Simulation summary

Calculations on Zr2TiRh5 in Pbam with r²SCAN yield a mean imaginary dielectric constant ε₂ due to interband transitions at wavelengths of 800 to 2500 nm of 42.
With r2SCAN+rVV10, we obtain for Ra4UN4 in C2/m a first-neighbor distance r(U–N) of 2.01 Å and a first-neighbor distance r(Ra–N) of 2.69 Å.
With r²SCAN, we obtain for Rb<sub>3</sub>Sr<sub>2</sub>TaO<sub>6</sub> in C2/m, No. 12 a r2SCAN-calculated gap in the absence of spin-orbit effects of 3.93 eV.
With HSE06, we obtain for Cs3ReCl2F6 in C2/m a calculated min. direct gap of 2.00 eV.
With r²SCAN, we obtain for HfNbAg in P4/nmm a density of electronic states at ε<sub>F</sub> of 0.78 per eV per atom.
Calculations on Sr<sub>2</sub>CuAu<sub>2</sub> in C2/m, No. 12 with r²SCAN yield a real relative permittivity (n² − k²) at 633 nm of -6.1 and an imaginary part of the dielectric constant at a wavelength of 633 nm of 11.
Calculations on PtAg<sub>6</sub>Au in P4/mmm, No. 123 with r²SCAN yield an unscreened Drude ħω_p of 6.72 eV, a smallest principal Drude plasma energy ħω_p of 6.65 eV, a −ε<sub>1</sub>/ε<sub>2</sub> at 633 nm of 1.5, a percentage of solar radiation absorbed by an opaque slab of 23 %, a light transmittance τ<sub>v</sub> of a 10 nm layer of 42 % and an energy width ΔE of the hyperbolic window of 0.00 eV.
With r2SCAN+U, we obtain for CeMnPuO6 in P42nm a hull distance of 192 meV atom⁻¹ and a crystal density of 7.10 g cm⁻³.
With r2SCAN+rVV10, we obtain for Cs<sub>2</sub>BaCu<sub>2</sub>Cl<sub>6</sub> in C2/m, No. 12 a m<sub>h</sub>* (∥ b) of 3.5 m₀, an effective mass of holes at an angle of 16° to [10−1] of 22 m₀ and an effective mass of holes at an angle of 15° to [101] of 41 m₀.
Calculations on AuSn<sub>5</sub>P<sub>4</sub> in I4/mmm, No. 139 with r²SCAN yield an interband imaginary permittivity ε″ at 0.5 eV of 58, an interband imaginary permittivity ε″ at 0.75 eV of 40, an interband imaginary permittivity ε″ at 1 eV of 48, an interband imaginary permittivity ε″ at 1.25 eV of 50, an interband imaginary permittivity ε″ at 1.5 eV of 39 and an interband imaginary permittivity ε″ at 2 eV of 30.
Calculations on Rb<sub>5</sub>SbS<sub>4</sub>Br<sub>2</sub> in Amm2, No. 38 with r2SCAN+rVV10 shifted to the HSE06 gap yield a refractive index n along [100] at λ = 589 nm of 1.84, a b-axis refractive index at 589 nm of 1.82 and a real part of the refractive index for E ∥ c at 589 nm of 1.83.
Calculations on LaCuBr<sub>4</sub> in C2/c, No. 15 with r2SCAN+rVV10 shifted to the HSE06 gap yield a refractive index n for 589 nm light polarised nearly normal to the b–c plane of 1.99, a refractive index at 589 nm at 5° to the c axis of 2.05 and a b-axis refractive index at 589 nm of 2.08.